Calculated properties

r2SCAN run on Cu on the Al site at the coincidence interface between RuAl(110) and O-terminated α-quartz SiO2(0001), most open Al site substituted (one solute per 1.26 nm²), 10:6 commensurate cells, misorientation 0°, SiO2 strains 1.1% and -1% (remark: not checked against measurements; an idealized interface, with no sites tried inside the SiO2; the partner has distorted; may not be fully relaxed; the host has moments that may be an artifact; the interface was relaxed in a higher electronic state) finished: impurity segregation energy with respect to a substitutional lattice site in bulk RuAl (negative if bound) = -0.09 eV
r2SCAN run on Al substituting for Ru at the coincidence interface of RuAl(110) with Ti-terminated TiN(111), substituting on the most compressed Ru site, one antisite atom per 1.64 nm², matched at 13:21 surface cells, rotated by 11.3°, TiN strained by 1.7% and -1.2% (remark: not checked against measurements; an idealized interface, with no sites tried inside the TiN) finished: impurity segregation energy with respect to a substitutional lattice site in bulk RuAl (negative if bound) = 0.40 eV